Ba1 La1 P2 Pd2 (P-3m1) / DFT (PBEsol) / electronic DOS in a window of about ±0.2 eV centered on the Fermi energy 0.261 states/eV per atom
Pt1 Sn2 Te8 Ti1 (Cm) / r2SCAN+rVV10 / calculated density 7.090 g/cm³ / average nearest-neighbor distance 2.780 Å / unit-cell parameter a 25.07 Å / b lattice parameter 4.024 Å / c-axis lattice parameter 7.219 Å / angle β between the conventional lattice vectors a and c 105.0 °
FeCu2 (Fmmm), +1.5% biaxial strain in the (001) plane / GAM (remark: not the ground state) / magnetic moment 0.0 Bohr magnetons per atom
CH6N3O4Re (P-1), at 4 GPa / DD-RSH-CAM+SOC / calculated E_gap 6.2 eV
Co1 Rh2 (C2/m) / DFT (PBEsol) / electronic DOS in a window of about ±0.4 eV centered on the Fermi energy 1.440 states/eV per atom / spin polarization ratio near the Fermi energy 4.55 % / maximum site-projected spin moment 1.675 μ_B
Mn1 S2 Te1 (R-3m), (0001)-plane biaxial strain: +2% / r2SCAN meta-GGA / calculated E_gap 0.0 eV
ordered Cd0.75Zn0.25Te (R3m) / LMBJ / electron effective mass m* 0.15 m₀
Al1 Co1 Pt3 Ti3 (C222) / EAM (force field) / Voigt–Reuss–Hill shear modulus 47.45 GPa / VRH-averaged elastic modulus E 130.7 GPa / ν (Hill average) 0.377 / polycrystalline longitudinal elastic wave velocity v_l 4.675 km/s / transverse wave speed c_T in a polycrystalline solid 2.075 km/s / Debye temperature (elastic) 280.6 K